First-principles data

At the PET-MAD-S 1.6+D3(BJ) (machine-learned potential) level, Zr₂PtS₆ [P3̄1m] ((0001) biaxial strain, ε = +1%) shows a volume of 22 Å³/atom.
At the GGA-PBEsol level, NiPd₃Ge₄ [Pm] shows a volume of 15 Å³/atom.
At the GGA-PBEsol level, MgLa₂Co₂ [Cmmm] (ferromagnetic (001) sheets with alternating magnetization) shows an average DOS within approximately ±0.4 eV of the Fermi level of 1.095 states/eV per atom, a maximum atom-resolved spin moment of 0.869 μB and an energy difference ΔE relative to the calculation started from ferromagnetic (FM) order of -2.01 meV per Co atom.
According to PET-OMat-S (machine-learned potential), Ti₂ZrRuN₄ [P6̄m2] has a heat of formation of -0.9 eV/atom.
According to HSE06@PBE, KAuCl₄ [P2₁/c] has a computed band gap of 2.7 eV.
According to PET-OMat-S (machine-learned potential), CsRbRuCl4Br2 [I-4m2] has a bulk elastic modulus of 10 GPa.
At the HSE06@PBE level, HfSn₃O₈ [P2] (at p = 6 GPa) shows a computed lowest direct band-gap energy E_dir of 4.428 eV.
Experimentally, TiO2 (Pbca) has a band gap of 3.2 eV (brookite, direct). According to B3PW91, brookite (TiO₂) has a computed lowest direct band-gap energy E_dir of 4.057 eV.
At the LDA level, C₂N₂S₂Se [Pnma] (at p = 1 GPa) shows a m_e* of 0.66 m₀.
According to GGA-PBEsol, Fe2MnPd [Fm-3m] (at 5 GPa) (remark: doubtful) has an average DOS within approximately ±0.2 eV of the Fermi level of 1.536 states/eV per atom and a spin polarization near the Fermi level of -9.00 %.
At the r²SCAN level, PdAg₂Se [Cmcm] ((001) biaxial strain, ε = -0.75%) shows a volume of 18 Å³/atom.
At the PET-OMAD-S (machine-learned potential) level, Sc₄Hf₂TlIn [P4/mmm] ((001) biaxial strain, ε = -0.75%) shows a strain energy of 0.341 meV per atom and an average in-plane stress (tensile positive) of -0.250 GPa.
According to r²SCAN, FeIr₂Co [Pmmn] ((001) biaxial strain, ε = +2%) (remark: doubtful) has a strain energy of 14.32 meV per atom and an average in-plane stress (tensile positive) of 8.410 GPa.
At the HSE06 level, Na2OsCl6 [R-3] (-1.5% biaxial strain in the (0001) plane, other dimensions held) shows a maximum atom-resolved spin moment of 1.618 μB.
At the evGW@r²SCAN level, C₁₀H₈BrN₃O₂ [P2₁/m] ((001) biaxial strain, ε = +2%) shows a computed lowest direct band-gap energy E_dir of 5.843 eV.
At the rVV10 level, C₈H₄Cr₂S₈P₂ [Cmce] shows a volume of 20 Å³/atom.
At the GGA-PBEsol level, Ga₂SbB₂As₅ [Imm2] shows an average DOS within approximately ±0.2 eV of the Fermi level of 0.119 states/eV per atom.
According to r²SCAN, CdHgOTe [P4̄] ((001) biaxial strain, ε = -0.75%) has a lattice strain perpendicular to the (001) planes of 1.183 %.
According to GGA-PBEsol, Mg₂InAl₂ [P2/m] (remark: without LO-TO splitting) has a highest optical phonon frequency at Γ of 340 1/cm.
At the GGA-PBEsol level, Mn₄FeRu₃Ni₄In₄ [P4̄3m] shows an average DOS within approximately ±0.4 eV of the Fermi level of 0.816 states/eV per atom, a spin polarization near the Fermi level of 38.20 % and a maximum atom-resolved spin moment of 3.219 μB.
At the r²SCAN level, Fe₅CoNi₂ [I4/mmm] ((001) biaxial strain, ε = +1%) shows an average DOS within approximately ±0.2 eV of the Fermi level of 0.566 states/eV per atom, a spin polarization near the Fermi level of -53.89 % and a maximum atom-resolved spin moment of 2.845 μB.
According to r²SCAN, scheelite-type YVO₄ (-4.5% [001] uniaxial strain) (remark: doubtful) has a m_e* of 3.33 m₀.
At the PBEsol+SOC level, Eu₄Sb₂O [I4/mmm] ((001) biaxial strain, ε = +2.4%) shows a maximum atom-resolved spin moment of 6.601 μB and a max. abs. orbital moment on a single atom of 0.272 μB.
According to SevenNet-0 (machine-learned potential), Ta₈Pt [I4/mmm] has an elastic tensor component C44 of 19.48 GPa, a Voigt-Reuss-Hill Poisson ratio ν_VRH of 0.456, an aggregate compressional wave velocity V_P of 3.755 km s⁻¹, a transverse elastic wave velocity in the polycrystal of 1.074 km s⁻¹ and a Debye temperature Θ_D from the average sound velocity of 139.4 K.